Calculated properties

ordered MgTe₀.₇₅Se₀.₂₅ (P4̄m2) | r2SCAN+rVV10 | square root of the c-axis mean-square displacement (MSD) of Mg at 298 K: 0.138 angstrom | rms thermal displacement of Mg atoms normal to the c axis at 298 K: 0.135 angstrom | square root of the c-axis mean-square displacement (MSD) of Te at 298 K: 0.128 angstrom | rms thermal displacement of Te atoms normal to the c axis at 298 K: 0.126 angstrom | square root of the c-axis mean-square displacement (MSD) of Se at 298 K: 0.128 angstrom | rms thermal displacement of Se atoms normal to the c axis at 298 K: 0.117 angstrom
MgZrPd₂Bi₂ (I4̄2d) | DFT-r2SCAN | square root of the c-axis mean-square displacement (MSD) of Bi at 298 K: 0.081 angstrom | rms thermal displacement of Bi atoms normal to the c axis at 298 K: 0.081 angstrom